Calculated properties

When NbTaY₂O₈ (P2) is calculated with DFT (LDA), the hole mass (harmonic mean over directions) is 1.793 m_e.

We ran hybrid DFT (HSE06) on KCdYF6 (P312) (remark: doubtful) and found that its hole mass (harmonic mean over directions) is 8.940 m_e.

When CsRb2At3 (P-3m1) is calculated with AM05, the hole mass (harmonic mean over directions) is 1.067 m_e.

We ran hybrid DFT (HSE06) on Al₃GaSb₂As₂ (Pmm2) and found that its hole mass (harmonic mean over directions) is 0.195 m_e, its shear modulus (Hill average) is 38.33 GPa, its Young's modulus (Hill average) is 95.78 GPa, its highest zone-centre vibration of the computed cell is 358.0 cm⁻¹, its energy of mixing from GaAl3As4 and GaAl3Sb4 in the Pmm2 structure is 36.09 meV/atom and its Poisson's ratio (Hill average) is 0.249.

We ran DFT (r2SCAN) on AlYPAs (P3m1) and found that its hole mass (harmonic mean over directions) is 1.464 m_e.

When InPO₄ (indium phosphate) (I4₁/amd) is calculated with r²SCAN+rVV10, the hole mass (harmonic mean over directions) is 4.617 m_e.

We ran DFT (r2SCAN) on InScN₂ (Pmm2) (remark: doubtful) and found that its hole mass (harmonic mean over directions) is 0.821 m_e.

We ran TASK on Pb₂Cd₂SeS₃ (C2) and found that its hole mass (harmonic mean over directions) is 0.395 m_e.

When CuBeP (F4̄3m) is calculated with DFT-PBEsol, the hole mass (harmonic mean over directions) is 0.260 m_e, the shear modulus (Hill average) is 48.42 GPa, the Young's modulus (Hill average) is 128.9 GPa, the elastic constant C11 is 182.2 GPa and the elastic constant C12 is 100.3 GPa.

We ran DFT (LDA) on Na2ScInI4Br2 (P-1) and found that its hole mass (harmonic mean over directions) is 1.102 m_e.

When TiSi₂C₃ (P3m1) is calculated with DFT (LDA), the hole mass (harmonic mean over directions) is 0.709 m_e.

We ran mBEEF on Li₂SiF₆ (lithium hexafluorosilicate) (P3̄1m) (remark: doubtful) and found that its hole mass (harmonic mean over directions) is 6.873 m_e.

When Ti₂Ge₃C₅ (P3m1) is calculated with r²SCAN-L, the hole mass (harmonic mean over directions) is 0.488 m_e.

We ran DFT-PBEsol on BaSr2NiO4 (C2/c) (remark: doubtful) and found that its hole mass (harmonic mean over directions) is 5.077 m_e.

We ran DFT (r2SCAN) on Sn₂SiN₄ (P2₁/m) and found that its hole mass (harmonic mean over directions) is 1.653 m_e, its highest zone-centre vibration of the computed cell is 955.3 cm⁻¹ and its energy of mixing from Si3N4 and Sn3N4 in the P63/m structure is 88.34 meV/atom.

We ran DFT (LDA) on SnNaAs (R3m) (remark: doubtful: the gap is so narrow that the bands may be inverted) and found that its hole mass (harmonic mean over directions) is 0.376 m_e.

When Ca₂HFCl₂ (P4̄m2) is calculated with DFT-PBEsol, the hole mass (harmonic mean over directions) is 1.317 m_e, the shear modulus (Hill average) is 29.15 GPa, the Young's modulus (Hill average) is 73.90 GPa, the elastic constant C11 is 102.5 GPa and the elastic constant C12 is 29.94 GPa.

When Hf₂SiS₆ (P3̄1m) is calculated with r²SCAN+rVV10, the hole mass (harmonic mean over directions) is 0.788 m_e and the energy of mixing from SiS2 and HfS2 in the P-3m1 structure is 92.41 meV/atom.

We ran r²SCAN+D3(BJ) on LaHTe₂ (P2₁/m) (remark: doubtful) and found that its hole mass (harmonic mean over directions) is 0.720 m_e.

When Al₂PAs (P2₁/m) is calculated with DFT (r2SCAN), the hole mass (harmonic mean over directions) is 0.209 m_e, the shear modulus (Hill average) is 44.41 GPa, the Young's modulus (Hill average) is 111.1 GPa, the Poisson's ratio (Hill average) is 0.251 and the Vickers hardness (empirical estimate) is 6.705 GPa.

We ran SCAN+rVV10 on ZrSiC2 (P3m1) (remark: doubtful) and found that its hole mass (harmonic mean over directions) is 0.416 m_e.

We ran DFT (r2SCAN) on PbCs₂Br₂ClI (I4mm) and found that its hole mass (harmonic mean over directions) is 0.347 m_e and its highest zone-centre vibration of the computed cell is 173.7 cm⁻¹.

We ran LDA+U on ZnPb₂O₂Br₂ (C2/m) and found that its hole mass (harmonic mean over directions) is 0.896 m_e.

We ran N12 on Cs₄OCl₂ (I4/mmm) (remark: doubtful) and found that its hole mass (harmonic mean over directions) is 1.052 m_e.